## PdNi5 in #155, FM
GGA-PBE results
remark: doubtful: the average over energy may be far from the value at the Fermi level itself, and can even change the other way
density of states within about 0.4 eV of the Fermi level: 1.689 states/eV per atom

## Mo3ReS8 in #25
optB88-vdW results
density of states within about 0.4 eV of the Fermi level: 0.257 states/eV per atom